Computed values

hexagonal hafnium disulphide [No. 187] by DFT-LDA → energy at which optical absorption first reaches 10 per micrometre 1.406 eV, reflectance at 589 nm 23.00 %, real part of the complex refractive index at 193 nm 2.415, extinction coefficient at 193 nm 1.860; vs lab value: HfS2 (P-3m1): refractive index = 2.49
Y2SiCrO8 [I-4], at 6 GPa by r2SCAN meta-GGA → energy at which optical absorption first reaches 10 per micrometre 2.091 eV, reflectance at 589 nm 21.47 %, real part of the complex refractive index at 589 nm 2.624, extinction coefficient at 589 nm 0.483, real part of the complex refractive index at 193 nm 2.129, extinction coefficient at 193 nm 0.473
chalcostibite CuSbS2 [Pnma] by GW (G0W0 from PBE) → energy at which optical absorption first reaches 10 per micrometre 1.928 eV, reflectance at 589 nm 43.78 %, real part of the complex refractive index at 589 nm 4.703, extinction coefficient at 589 nm 0.969, real part of the complex refractive index at 193 nm 1.894, extinction coefficient at 193 nm 2.117
trigonal Al<sub>5</sub>As<sub>4</sub>InP<sub>2</sub> [No. 156], -0.5% biaxial strain in the (0001) plane by DD-PBE0 → energy at which optical absorption first reaches 10 per micrometre 3.116 eV, reflectance at 589 nm 27.79 %, real part of the complex refractive index at 589 nm 3.228, extinction coefficient at 589 nm 0.054, real part of the complex refractive index at 193 nm 1.650, extinction coefficient at 193 nm 2.873
orthorhombic AlAs<sub>2</sub>In<sub>4</sub>P<sub>3</sub> [No. 44] by revTPSS → energy at which optical absorption first reaches 10 per micrometre 2.073 eV, reflectance at 589 nm 37.14 %, real part of the complex refractive index at 589 nm 4.055, extinction coefficient at 589 nm 0.499, real part of the complex refractive index at 193 nm 1.228, extinction coefficient at 193 nm 2.501
tetragonal zirconium palladium indium phosphide (Zr<sub>2</sub>Pd<sub>2</sub>InP) [No. 122], +0.75% biaxial strain in the (100) plane by HSE06 hybrid DFT → energy at which optical absorption first reaches 10 per micrometre 1.425 eV, reflectance at 589 nm 49.53 %, real part of the complex refractive index at 589 nm 4.897, extinction coefficient at 589 nm 2.009, real part of the complex refractive index at 193 nm 1.880, extinction coefficient at 193 nm 2.367
β-silver aluminum oxide by DFT (PBEsol) → energy at which optical absorption first reaches 10 per micrometre 3.486 eV, reflectance at 589 nm 13.40 %, real part of the complex refractive index at 589 nm 2.135, extinction coefficient at 589 nm 0.182, real part of the complex refractive index at 193 nm 2.026, extinction coefficient at 193 nm 0.886
monoclinic silver gold bromide (AgAuBr<sub>4</sub>) [No. 12] by HSE06+D3(BJ) → energy at which optical absorption first reaches 10 per micrometre 1.484 eV, reflectance at 589 nm 45.67 %, real part of the complex refractive index at 589 nm 0.674, extinction coefficient at 589 nm 1.469, real part of the complex refractive index at 193 nm 2.095, extinction coefficient at 193 nm 0.433
ZnSb2SeSCl2 [Cm], on the lattice of HgSb2SeSCl2 by DFT (PBEsol) → energy at which optical absorption first reaches 10 per micrometre 1.039 eV, reflectance at 589 nm 31.89 %, real part of the complex refractive index at 589 nm 3.231, extinction coefficient at 589 nm 1.036, real part of the complex refractive index at 193 nm 1.170, extinction coefficient at 193 nm 1.748
tetragonal strontium chromium tantalum oxide (Sr<sub>2</sub>CrTaO<sub>6</sub>) [No. 87] by GW (G0W0 from r²SCAN) (remark: not the ground state) → energy at which optical absorption first reaches 10 per micrometre 5.106 eV, reflectance at 589 nm 13.27 %, real part of the complex refractive index at 589 nm 2.146, extinction coefficient at 589 nm 0.000, real part of the complex refractive index at 193 nm 2.788, extinction coefficient at 193 nm 0.694
Ba2MgSeO6 [Fm-3m], +2.4% biaxial strain in the (001) plane, other dimensions held by HSE06 hybrid DFT → energy at which optical absorption first reaches 10 per micrometre 4.541 eV, reflectance at 589 nm 11.43 %, real part of the complex refractive index at 589 nm 2.022, extinction coefficient at 589 nm 0.000, real part of the complex refractive index at 193 nm 2.136, extinction coefficient at 193 nm 0.019
Si [P42/mnm] by HSE06 hybrid DFT → energy at which optical absorption first reaches 10 per micrometre 2.680 eV, reflectance at 589 nm 31.10 %, real part of the complex refractive index at 589 nm 3.522, extinction coefficient at 589 nm 0.008, real part of the complex refractive index at 193 nm 1.667, extinction coefficient at 193 nm 2.865; vs lab value: Si (Fd-3m): refractive index = 3.42 (infrared)
trigonal selenium [No. 152] by SCAN+rVV10 (remark: doubtful: it relaxed to a cell whose proportions differ from the given one's by over 8%) → energy at which optical absorption first reaches 10 per micrometre 1.619 eV, reflectance at 589 nm 34.75 %, real part of the complex refractive index at 589 nm 3.769, extinction coefficient at 589 nm 0.601, real part of the complex refractive index at 193 nm 1.640, extinction coefficient at 193 nm 1.268; vs lab value: refractive index = 3 (at 589 nm, in the basal plane, uniaxial form)
monoclinic magnesium lead mercury selenide (MgPbHg<sub>6</sub>Se<sub>8</sub>) [No. 6], on the lattice of CdPbHg6Se8 by HSE06 hybrid DFT → energy at which optical absorption first reaches 10 per micrometre 2.111 eV, reflectance at 589 nm 28.99 %, real part of the complex refractive index at 589 nm 3.263, extinction coefficient at 589 nm 0.456, real part of the complex refractive index at 193 nm 2.142, extinction coefficient at 193 nm 1.315
orthorhombic Mg<sub>2</sub>N<sub>3</sub>P [No. 36], +1.5% uniaxial strain along [001], other dimensions held by DFT (PBEsol) → energy at which optical absorption first reaches 10 per micrometre 4.876 eV, reflectance at 589 nm 13.71 %, real part of the complex refractive index at 589 nm 2.176, extinction coefficient at 589 nm 0.000, real part of the complex refractive index at 193 nm 2.551, extinction coefficient at 193 nm 0.943
AgSr<sub>2</sub>O<sub>2</sub>Br [No. 166] by HSE06 hybrid DFT → energy at which optical absorption first reaches 10 per micrometre 4.491 eV, reflectance at 589 nm 9.959 %, real part of the complex refractive index at 589 nm 1.922, extinction coefficient at 589 nm 0.000, real part of the complex refractive index at 193 nm 1.371, extinction coefficient at 193 nm 0.683
Ag2HfSO6 [R3] by r2SCAN meta-GGA → energy at which optical absorption first reaches 10 per micrometre 3.356 eV, reflectance at 589 nm 14.80 %, real part of the complex refractive index at 589 nm 2.247, extinction coefficient at 589 nm 0.084, real part of the complex refractive index at 193 nm 2.188, extinction coefficient at 193 nm 0.742
trigonal titanium tin carbide (TiSn<sub>4</sub>C<sub>5</sub>) [No. 156] by DFT (PBEsol) → energy at which optical absorption first reaches 10 per micrometre 2.059 eV, reflectance at 589 nm 39.32 %, real part of the complex refractive index at 589 nm 4.269, extinction coefficient at 589 nm 0.613, real part of the complex refractive index at 193 nm 1.946, extinction coefficient at 193 nm 2.274
monoclinic indium niobate [No. 13] by MN15-L → energy at which optical absorption first reaches 10 per micrometre 4.464 eV, reflectance at 589 nm 14.79 %, real part of the complex refractive index at 589 nm 2.250, extinction coefficient at 589 nm 0.000, real part of the complex refractive index at 193 nm 2.042, extinction coefficient at 193 nm 1.349
orthorhombic LaN<sub>2</sub>OTa [No. 69], started as C2/m by HSE06 hybrid DFT → energy at which optical absorption first reaches 10 per micrometre 2.446 eV, reflectance at 589 nm 25.88 %, real part of the complex refractive index at 589 nm 3.003, extinction coefficient at 589 nm 0.427, real part of the complex refractive index at 193 nm 2.228, extinction coefficient at 193 nm 1.305
monoclinic copper niobium oxide (CuNbO<sub>3</sub>) [No. 14], +2% biaxial strain in the (001) plane by DFT (PBEsol) → energy at which optical absorption first reaches 10 per micrometre 1.497 eV, reflectance at 589 nm 37.63 %, real part of the complex refractive index at 589 nm 3.346, extinction coefficient at 589 nm 1.603, real part of the complex refractive index at 193 nm 1.826, extinction coefficient at 193 nm 1.442
GeSnO3 [Pm-3m] by DFT (PBEsol) → energy at which optical absorption first reaches 10 per micrometre 2.954 eV, reflectance at 589 nm 26.26 %, extinction coefficient at 589 nm 0.000, real part of the complex refractive index at 193 nm 0.841, extinction coefficient at 193 nm 1.344
tetragonal oxygen [No. 136], at 4 GPa by HSE06+D3 → energy at which optical absorption first reaches 10 per micrometre 7.870 eV, reflectance at 589 nm 3.071 %, real part of the complex refractive index at 589 nm 1.425, extinction coefficient at 589 nm 0.000, real part of the complex refractive index at 193 nm 1.576, extinction coefficient at 193 nm 0.000; vs lab value: O2 (solid) at ambient pressure: refractive index = 1.25 (4 K)
trigonal C<sub>4</sub>HfSi<sub>2</sub>Zr [No. 156], +1.5% biaxial strain in the (0001) plane by ωB97X → energy at which optical absorption first reaches 10 per micrometre 6.009 eV, reflectance at 589 nm 18.81 %, real part of the complex refractive index at 589 nm 2.531, extinction coefficient at 589 nm 0.000, real part of the complex refractive index at 193 nm 3.491, extinction coefficient at 193 nm 1.497
monoclinic Ga<sub>6</sub>InP<sub>4</sub>Sb<sub>3</sub> [No. 8], +1% uniaxial strain along [010] by r²SCANh → energy at which optical absorption first reaches 10 per micrometre 2.324 eV, reflectance at 589 nm 34.88 %, real part of the complex refractive index at 589 nm 3.857, extinction coefficient at 589 nm 0.314, real part of the complex refractive index at 193 nm 1.400, extinction coefficient at 193 nm 2.854
monoclinic As<sub>3</sub>Ga<sub>6</sub>P<sub>2</sub>Sb [No. 8] by r2SCAN meta-GGA → energy at which optical absorption first reaches 10 per micrometre 1.710 eV, reflectance at 589 nm 42.06 %, real part of the complex refractive index at 589 nm 4.378, extinction coefficient at 589 nm 1.141, real part of the complex refractive index at 193 nm 1.216, extinction coefficient at 193 nm 2.591
orthorhombic barium zinc oxide (Ba<sub>3</sub>ZnO<sub>4</sub>) [No. 38] by evGW0@r²SCAN → energy at which optical absorption first reaches 10 per micrometre 4.240 eV, reflectance at 589 nm 10.12 %, real part of the complex refractive index at 589 nm 1.933, extinction coefficient at 589 nm 0.000, real part of the complex refractive index at 193 nm 2.372, extinction coefficient at 193 nm 0.805
rhombohedral Hg<sub>2</sub>Mg<sub>2</sub>S<sub>3</sub>Se [No. 160] by HSE06 hybrid DFT → energy at which optical absorption first reaches 10 per micrometre 2.916 eV, reflectance at 589 nm 18.46 %, real part of the complex refractive index at 589 nm 2.451, extinction coefficient at 589 nm 0.338, real part of the complex refractive index at 193 nm 2.445, extinction coefficient at 193 nm 0.950
beta-beryllia, +3% biaxial strain in the (100) plane, other dimensions held by HSE06 hybrid DFT → energy at which optical absorption first reaches 10 per micrometre 9.290 eV, reflectance at 589 nm 5.729 %, real part of the complex refractive index at 589 nm 1.629, extinction coefficient at 589 nm 0.000, real part of the complex refractive index at 193 nm 1.735, extinction coefficient at 193 nm 0.000; vs lab value: unstrained BeO (hexagonal, P63mc): refractive index = 1.72 (at 589 nm)
magnesium aluminum oxide spinel by DSH (remark: doubtful: the k-mesh, or the interpolation on it, may be too coarse) → energy at which optical absorption first reaches 10 per micrometre 9.191 eV
chalcopyrite magnesium germanium phosphide, +1% biaxial strain in the (001) plane by DFT (PBEsol) → energy at which optical absorption first reaches 10 per micrometre 2.113 eV, reflectance at 589 nm 40.54 %, real part of the complex refractive index at 589 nm 4.461, extinction coefficient at 589 nm 0.434, real part of the complex refractive index at 193 nm 1.457, extinction coefficient at 193 nm 2.564
triclinic calcium niobium vanadium oxide (CaNbVO<sub>6</sub>) [No. 2], P-1 order with 67% unlike pairs by DFT (PBEsol) (remark: doubtful: it relaxed to a cell whose proportions differ from the given one's by over 8%) → energy at which optical absorption first reaches 10 per micrometre 3.039 eV, reflectance at 589 nm 17.10 %, real part of the complex refractive index at 589 nm 2.410, extinction coefficient at 589 nm 0.000, real part of the complex refractive index at 193 nm 1.980, extinction coefficient at 193 nm 1.101